DFT results

According to HSEsol, PtNi5 (P-6m2) (biaxially strained by +0.75% in the (0001) plane) (remark: doubtful) has a volume of 12 Å³/atom.

According to r2SCAN, BaSr3Mg2Sb4 (Cm) has a volume of 36 Å³/atom.

At the r2SCAN level, Sr2LaRuO6 (P-1) (remark: not the ground state) shows a volume of 15 Å³/atom.

At the HSE06 level, CuAg (Pmmn) shows a volume of 15 Å³/atom.

At the GFN1-xTB (tight binding) level, B2NP (Pmc21) (-3.6% biaxial strain in the (100) plane) shows a volume of 8 Å³/atom.

At the PET-OMAD-S (machine-learned potential) level, ordered Sc0.5In0.5N (I41/amd) shows a volume of 12 Å³/atom.

According to r2SCAN, ordered NbMo0.5W0.5 (Ama2) has a volume of 17 Å³/atom.

At the PET-OMat-S (machine-learned potential) level, Nb5Cr (Cmmm) (at 10 GPa) shows a volume of 16 Å³/atom.

According to HSE06, PbS2 (I4/mcm) has a volume of 24 Å³/atom.

At the PBEsol level, Ag2GaAlO4 (Pnnm) shows a volume of 11 Å³/atom.

At the r2SCAN level, LuMn2Sb2 (P-3m1) shows a volume of 24 Å³/atom.

According to MACE-MPA-0 (machine-learned potential), YPtNi (Imma) has a volume of 17 Å³/atom.